Simulation summary

| Formula | Space group | System | Theory | Remark | Result |
|---|---|---|---|---|---|
| hydroxylated α-cristobalite SiO2(101) (single silanols, 4.9 OH/nm²) | - | band of the O-H stretch of weakly hydrogen-bonded OH bonded to Si (one mode per cell) at the reacting site before the step O-MoCl4* + H2O → O-MoCl3(OH)* + HCl (earlier: MoCl5 binds at O-H and loses Cl as HCl), lateral cell size 1.6 nm² | DFT (PBEsol) | - | mean bond distance of the stretching bonds 0.985 Å |
| gaseous Zr(CH2tBu)Cl3 | - | name: trichloro(neopentyl)zirconium | binary-encounter-Bethe (BEB) theory on G0W0 levels//ωB97X-D3(BJ) | not checked against measurements | ⟨σ_ion v⟩ for Maxwellian electrons at kT_e = 2 eV 5.1e-16 m³/s; ⟨σ_ion v⟩ for Maxwellian electrons at kT_e = 3 eV 5e-15 m³/s; ⟨σ_ion v⟩ for Maxwellian electrons at kT_e = 5 eV 3.7e-14 m³/s; ⟨σ_ion v⟩ for Maxwellian electrons at kT_e = 10 eV 2e-13 m³/s |
| CuAu-I ordered InGaAs2 | P-4m2 | Si on In's site next to Zn on Ga's site, In and Ga in alternate (001) planes (the real alloy is mostly random), charge 0, C1 symmetry, local vibrational mode: the highest of 3 | r2SCAN meta-GGA | - | mode kinetic energy fraction on the defect Si 0.83; fraction of the mode's kinetic energy on one As atom 2.39 Å from the defect Si atom 0.10; fraction of the mode's kinetic energy on one As atom 2.42 Å from the defect Si atom 0.04; inclination to the c axis of the motion of the silicon atom in the defect 39 ° |
| Ga2O3 with an amorphous structure | - | Ga atom (with a share of the trapped electrons; neighbours O at 1.90, 1.90 and 1.91 Å; nearest metal Ga at 2.41 Å; 1.65 Å from the defect) at an O vacancy holding one H (charge -1; as H on metal; the missing O was bonded to 3 Ga; nearest metals Ga at 1.7 Å, Ga at 1.7 Å, Ga at 2.0 Å, Ga at 3.3 Å and Ga at 3.3 Å) | r2SCAN meta-GGA | such values missed their lab check; a learned potential made the glass; metals trap two of the electrons | ⁷¹Ga quadrupolar coupling constant C_Q -26.4 MHz; EFG asymmetry parameter η 0.66 |
| monoclinic (P21/c) HfO2 with Ba on 6.25% of the cation sites and compensating vacancies on 3.12% of the O sites | - | clamped to the polar phase's (001) plane at -2% biaxial strain, in its own lowest orientation, one quasi-random Hf30Ba2O62 cell | DFT (PBEsol) | not checked against measurements; the monoclinic phase is strongly distorted | energy above the polar Pca2_1 film 6.8 meV per formula unit |
| baddeleyite-type hafnium oxide | - | S-for-O substitution paired with an interstitial H atom, 3-coordinate O site, mean O–Hf bond length 2.08 Å, spin-only moments 1 μB (charge +2) and 0 μB (charge +1) | DD-r2SCAN | it has rearranged away from the named sites; one charge is never the lowest (negative U); such barriers missed their lab check, and real ones can be far lower | height of the crossing point above the initial-state minimum in the configuration coordinate diagram, electron capture at q = +2 1.53 eV; Marcus-theory energy barrier to electron capture, initial charge +2 2.27 eV |
| amorphous In-Ga-Zn oxide (In:Ga:Zn = 5:1:6) | - | O atom (neighbours Ga at 2.00 Å (which has 5 O), Zn at 2.01 Å (4 O), In at 2.06 Å (4 O), Zn at 2.06 Å (4 O); 1.72 Å from the defect) at an O vacancy (charge +2; the missing O was bonded to 2 In and 2 Zn; nearest metals Zn at 2.2 Å, In at 2.2 Å, Zn at 2.6 Å, In at 2.6 Å and Ga at 3.3 Å), 1 eV broadening, energy scale calibrated to ZnO's measured peak | LAK with a full core hole on r2SCAN geometries | such values missed their lab check; a learned potential made the glass | O K-edge onset energy (σ = 0.25 Mb) 531.55 eV; O K-edge XAS centroid (528–548 eV) 538.30 eV; O K-edge NEXAFS peak energy (sole peak) 535.5 eV |
| vapor-phase ligand metathesis of RuCl4 with GeH4 giving RuHCl3 and GeH3Cl | - | - | transition-state theory with Eckart tunneling on ωB97M-V//ωB97X-D3(BJ) | not checked against measurements; a ground state's spin is unsure; spin-contaminated | log10 of the per-collision reaction probability at 100 °C in the high-pressure limit -13.2; log10 of the per-collision reaction probability at 200 °C in the high-pressure limit -11.2; log10 of the per-collision reaction probability at 300 °C in the high-pressure limit -9.8; log10 of the per-collision reaction probability at 400 °C in the high-pressure limit -8.8 |
| RuCp2 adsorbed on bare tetragonal SrTiO3(001), TiO2-ended | - | coverage 0.83 per nm², intact | r2SCAN+rVV10 | the real surface's reconstruction is left out | shortest Ru_ads–Ti_surf bond distance 3.76 Å; largest change in ruthenium-carbon bond length on adsorption 0.024 Å |
| aqueous reaction Si(OH)3-NH2 + HF2⁻ (Si–N scission, SiN_x cluster model) | - | extra explicit waters: 4, etchant: 1 M, mechanism: associative | r2SCAN-D4/SMD//B3LYP-D4 | this method missed its lab check | free energy of the pre-reaction complex with respect to the isolated reactants at 25 °C -10.7 kJ/mol; ΔG_TS1 relative to the sum of the isolated reactants (Si–F bond making, T = 25 °C) 10.5 kJ/mol; Gibbs free energy change for forming the intermediate adduct from the separated reactants at 25 °C -40.8 kJ/mol; G_rel(TS2) at 25 °C (Si–N bond rupture, isolated reactants = 0) -23.7 kJ/mol; Gibbs energy ΔG of the post-reactive complex relative to the reactants at infinite separation (25 °C) -50.2 kJ/mol |
| Ni2Si (dinickel silicide) | Pnma, no. 62 | Y diffusing by the vacancy mechanism, Ni-substitutional, in a pair with V_Ni, axes chosen so that c > a > b | RPBE on r2SCAN geometries | the same calculation in r2SCAN missed its lab check; an upper bound | Ea for diffusion at constant cv 0.96 eV |
| amorphous Ga-Zn oxide (Ga:Zn = 1:1) | - | Ga atom (bonded to 4 O; 2.62 Å from the defect) at interstitial H (charge -1; as a hydroxyl; nearest metals Zn at 2.4 Å, Zn at 2.5 Å, Ga at 2.6 Å, Ga at 2.7 Å and Zn at 2.7 Å) | r2SCAN meta-GGA | not checked against measurements; a learned potential made the glass; metals trap two of the electrons; includes a lasting rearrangement of the glass; without the cell's charged background, about 0.2 eV higher per unit of positive charge; with the core hole its sign may differ | initial-state contribution to the Ga 1s binding energy shift from the average over Ga atoms in the defect-free film -0.07 eV; initial-state Ga 1s core-level binding energy shift relative to the same atom in the defect-free structure 0.09 eV |
| the reaction Ni(EtCp)2* → Ni(cyclo[C(CHCH3)CHCHCHCH])(EtCp)* + H* on Ni/Si-terminated NiSi(111) precovered with 3.9 CH3 per nm² | - | 1.54 nm² cell | harmonic transition-state theory on RPBE//rev-vdW-DF2 | any barrier to entering the layer is left out; may be too fast, as any rise to the separated fragments isn't counted | base-10 logarithm of the reaction probability per incident gas molecule at 300 °C, if not blocked by the layer -17.1 |
| reaction AlCpI* → Al(Cp)* + I* on Al-terminated Ni2Al3(10-11) | - | - | harmonic transition-state theory on RPBE//rev-vdW-DF2 | - | log10(k1/s⁻¹), forward step, T = 200 °C 11.6; log10(k1/s⁻¹), forward step, T = 300 °C 11.7; log10(k1/s⁻¹), forward step, T = 400 °C 11.8; log10 of the backward rate constant in site⁻¹ s⁻¹ at 300 °C and unit coverages 3.5 |
| amorphous Ga-Zn mixed oxide with a molar Ga-to-Zn ratio of 2:1 | - | O atom (bonded to 1 Ga and 2 Zn; 3.78 Å from the defect) at interstitial H (charge -1; as a hydroxyl; nearest metals Ga at 2.4 Å, Zn at 2.4 Å, Zn at 2.5 Å, Ga at 3.0 Å and Ga at 3.4 Å) | r2SCAN meta-GGA | not checked against measurements; a learned potential made the glass; metals trap two of the electrons; includes a lasting rearrangement of the glass; without the cell's charged background, about 0.2 eV higher per unit of positive charge; with the core hole its sign may differ | initial-state contribution to the O 1s binding energy shift from the average over O atoms in the defect-free film -0.06 eV; initial-state O 1s core-level binding energy shift relative to the same atom in the defect-free structure 0.06 eV |
| diffusion of the Si self-interstitial along the coincidence interface of tetragonal MoSi2(110) with N-terminated wurtzite AlN(000-1) | - | 4:9 coincidence cell, rotation angle 0.1°, AlN strained by -2.8% and -3.1% | DFT (PBEsol) | the same calculation in r2SCAN missed its lab check; an idealized interface | migration barrier in the easiest direction minus the bulk's, plus the segregation energy -3.91 eV |
| SiC (silicon carbide) | P6_3mc, no. 186 | Na interstitial at the C core of the vacancy-type Frank partial, 4H polytype, b = 1/4[0001], ξ along ⟨11-20⟩, faulted (0001) plane, lowest-energy core among those searched, 12.3 Å line length per defect | HSE06 on r2SCAN geometries | the same calculation in r2SCAN missed its lab check in Si; the clean core has a lower form, which was corrected for; the core shifts or is rebuilt, so it depends on the defects' spacing | Eb to the dislocation (Eb > 0 attractive), EF at midgap, q_core = 0, q_bulk = +1 3.90 eV; defect–dislocation interaction energy at defect charge q = +1, with attraction counted as positive 3.82 eV |
| aqueous complexation of [Ce(H2O)8]³⁺ with the dianion C7H4O3²⁻ yielding [Ce(C7H4O3)(H2O)6]⁺ plus 2 H2O | - | ligand, in any protonation state: salicylate | PBE0-D3(BJ)/SMD//B3LYP-D4 with no outer waters | the same calculation in ωB97M-V/SMD missed its lab check; the method's mean absolute error on like measurements is 10.0 log units | log₁₀ K_bind (25 °C) 20.1 |
| N on Si's site near the interface of pseudomorphic Si0.75Ge0.25 on Si(001) | - | 3.7 Å from interface 1 into the Si, bonded to 4 Si atoms | HSE06 hybrid DFT | one site in one model; shallow levels aren't counted | stable charge state at the VBM of Si0.75Ge0.25 1 e; stable charge state for the Fermi level at the Si0.75Ge0.25 conduction band minimum -1 e |
| MoSi2 (molybdenum disilicide) | I4/mmm, no. 139 | (001) cleavage through a layer of substitutional Si on Mo sites, C11b-type, Si areal density 2.44 nm⁻² (1 in 4 primitive plane cells), uncharged cell, cleavage between planes spaced 1.33 Å, Si exposed on both faces | r2SCAN meta-GGA | - | cleavage stress σ at an opening of 0.25 Å (unrelaxed) 23.4 GPa; cleavage stress σ at an opening of 0.45 Å (unrelaxed) 28.4 GPa; cleavage stress σ at an opening of 0.52 Å (unrelaxed) 28.7 GPa; cleavage stress σ at an opening of 0.65 Å (unrelaxed) 28.0 GPa; cleavage stress σ at an opening of 0.9 Å (unrelaxed) 24.8 GPa; cleavage stress σ at an opening of 1.4 Å (unrelaxed) 14.3 GPa |
| amorphous In-Ga-Zn oxide (In:Ga:Zn = 10:1:1) | - | In atom (bonded to 6 O at 2.08 to 2.26 Å), defect-free, quenched sample 5 | LAK on r2SCAN geometries | such values missed their lab check, which had only other elements; a learned potential made the glass | ¹¹⁵In C_Q -184 MHz |
| rhombohedral bismuth selenide | R-3m, no. 166 | Fe-for-Bi substitution | HSE06 hybrid DFT | this method missed its lab check on levels | photoluminescence linewidth at 300 K for recombination of a conduction-band electron with the defect in charge state 0 0.28 eV |
| Ru2Al3 | I4/mmm, no. 139 | Ir diffusing by the vacancy mechanism, substitutional on the Ru site, paired with a Ru vacancy, chemical potentials limited by the elemental phases or spontaneous vacancy formation, competing compounds neglected | PBEsol on r2SCAN geometries | the same calculation in r2SCAN missed its lab check; diffusion in real samples may be far faster | activation energy of diffusion with equilibrium vacancies, Ru-rich 5.85 eV; activation energy of diffusion with equilibrium vacancies, Al-rich 4.17 eV |
| aqueous conversion of [Ca(C2H5O7P2)(H2O)6]⁻ (distorted capped trigonal prismatic, singlet, ligand bound by 1 phosphoryl O, protonated at alcohol O and phosphoryl O) to [Ca(C2H5O7P2)(H2O)4]⁻ (octahedral, singlet, ligand bound by 2 phosphoryl O, protonated at alcohol O and phosphoryl O) | - | balanced by liquid water; ligand, in any protonation state: 1-hydroxyethane-1,1-diphosphonate | PBE0-D3(BJ)/SMD//B3LYP-D4 with no outer waters | not checked against measurements | Gibbs energy change under standard-state conditions at 25 °C -23.1 kJ/mol |
| amorphous Ga-Zn oxide (Ga:Zn = 1:2) | - | Ga atom (neighbours O at 1.83, 1.83, 1.85 and 1.89 Å; nearest metal Zn at 3.02 Å), defect-free, quenched sample 5 | r2SCAN ΔSCF | not checked against measurements; a learned potential made the glass | ΔEB(Ga 2p) with respect to the pristine-film Ga average -0.33 eV |
| monoclinic ZrO2 | P21/c | Cl on O's site next to interstitial F, charge -1, spin 1/2, on the O site with 3 Zr at a mean 2.09 Å, about C1 symmetry, nucleus: Zr with 6 O at 2.12 to 2.30 Å and 1 Cl at 2.48 Å, with the most spin | PBEsol on HSE06 geometries | not checked against measurements | ⁹¹Zr nuclear quadrupole coupling constant (NQCC) -24.1 MHz |
| gallium substituting for silicon near the interface of amorphous SiO2 on amorphous InGaZnO4 | - | d = 0.3 Å from interface 2 into a-SiO2, local coordination 4 × O | HSE06 hybrid DFT | one site in one model; this method missed its lab check | E − EV of amorphous InGaZnO4 for the vertical 0 → -1 transition 2.49 eV; lattice relaxation energy following the vertical 0 → -1 transition 1.62 eV; mass-weighted atomic displacement on charge capture or emission, ΔQ (0/-1) 4.9 amu^½ Å |
| amorphous In-Ga-Zn oxide (In:Ga:Zn = 3:2:1) | - | O atom (bonded to 3 In and 1 Ga; to 3 In without the defect; 3.51 Å from the defect) at an O vacancy (charge 0; the missing O was bonded to 1 In, 1 Ga and 2 Zn; nearest metals Ga at 1.7 Å, Zn at 2.0 Å, In at 2.4 Å, Zn at 2.5 Å and Ga at 3.2 Å) | LAK on r2SCAN geometries | such values missed their lab check; a learned potential made the glass | ¹⁷O C_Q -1.93 MHz |
| GaAlAs2 (P-4m2) with Si on 3.12% of the Ga sites (3.4×10²⁰ cm⁻³) | - | ordered alloy, periodic array of neutral dopants, at the undoped r2SCAN lattice, no spin-orbit coupling | TASK on r2SCAN geometries | not checked against measurements; the band is ill-defined at some k-points; the sampled k-points may miss some valleys | Fermi energy measured from the bottom of the conduction band 0.344 eV |
| step CH3OH* → CH3O* + H* on COD-precovered Ru(0001) (1.3 COD/nm²) | - | 1.59 nm² cell, cod: 1,5-cyclooctadiene | harmonic transition-state theory on r2SCAN+rVV10//rev-vdW-DF2 | the same calculation in rev-vdW-DF2 missed its lab check on clean surfaces' barriers | log10(k1/s⁻¹), forward step, T = 200 °C 8.1; log10(k1/s⁻¹), forward step, T = 300 °C 8.8; log10(k1/s⁻¹), forward step, T = 400 °C 9.4; log10 of the backward rate constant in site⁻¹ s⁻¹ at 300 °C and unit coverages 1.8 |
| Ir(111)-(2×2) with 0.25 ML of O in fcc sites | - | Ti atom (bonded to 4 Br, and to O and Ir of the surface) of intact adsorbed TiBr4, adsorbed at an areal density of 0.98/nm² | RPBE ΔSCF on r2SCAN+rVV10 geometries | not checked against measurements; at best metastable, as a reacted form is lower; a bond of the surface opens; less sure for a transition metal in a compound | EB(Ti 2p3/2) + Φ(adsorbate-free surface) − EB(Ti 2p3/2 of Ti bonded to 4 Br in gas-phase TiBr4) -3.00 eV |
| a parallel bilayer of H-WTe2 on HfS2 in AbC BcB stacking | - | sites lettered from the bottom, anions in capitals, strained to a common lattice | DFT-LDA | not checked against measurements; rough, as the gap is nearly or fully closed | valence band edge referenced to the upper vacuum level -5.028 eV; conduction band minimum relative to the top vacuum level -5.050 eV |